## ZrCoZn in Cmcm, no. 63, -1.6% uniaxial strain along [001]
PBEsol results
volume: 15 Å3/atom

## Ta2NbV3Mn6 in Cmmm, no. 65, +3% biaxial strain in the (010) plane, other dimensions held
r²SCAN results
minimum optical phonon frequency ω_min at the Γ point (imaginary modes negative): 108.9 1/cm

## NbIrAgPt in Pmmm, no. 47
HSE03 results
average DOS within approximately ±0.2 eV of the Fermi level: 0.827 states/eV per atom
average band velocity magnitude at EF: 3.520 10⁵ m/s

## HgGa4P4Se in R3m, no. 160, on the lattice of HgGa4As4Se
GW (G₀W₀@r²SCAN) results
remark: doubtful: the k-mesh, or the interpolation on it, may be too coarse
calculated VBM–CBM gap: 1.0 eV

## CaGeP2 in I-42d, no. 122
HSE06 results
formation enthalpy: -0.6 eV/atom

## NaNiCl3 in R-3
PBEsol results
formation enthalpy: -1.1 eV/atom

## YAuAgIn in F-43m, no. 216
PET-OMat-S (machine-learned potential) results
isotropic shear modulus μ (Hill approximation): 19.72 GPa
E_Hill: 54.71 GPa
stiffness matrix element C11: 90.27 GPa
stiffness matrix element C12: 75.94 GPa
stiffness matrix element C44: 37.72 GPa
ν (Hill average): 0.387

## NaLu2NbO6 in R3, no. 146
r²SCAN results
remark: without LO-TO splitting
maximum zone-center phonon frequency (no LO-TO splitting): 700 1/cm

## NbTiN in P31m, no. 157
r²SCAN+rVV10 results
average DOS within approximately ±0.2 eV of the Fermi level: 0.398 states/eV per atom

## tetragonal SrCuO2
r²SCAN results
formation enthalpy: -1.9 eV/atom

## Sb4AlNAs4 in I-4, no. 82, -1% uniaxial strain along [110]
HSE06 results
remark: doubtful
calculated VBM–CBM gap: 0.3 eV

## ZrPtSSe3 in Pm, no. 6
r²SCAN+D3(BJ) results
hole effective mass mh* harmonically averaged over directions: 0.520 m_0

## Cd5S2SeTe2 in R3m
r²SCAN+D3(BJ)-ATM results
hole effective mass mh* harmonically averaged over directions: 0.268 m_0

## Ag2CoAl3 in P4/mmm, no. 123
r²SCAN+SOC results
total magnetic moment per atom: 0.1 μB/atom

## Zn3V2O8 in P-1
MACE-MPA-0 (machine-learned potential) results
volume: 13 Å3/atom

## AlLa2Y in I-4m2, no. 119
r²SCAN+SOC results
average band velocity magnitude at EF: 2.761 10⁵ m/s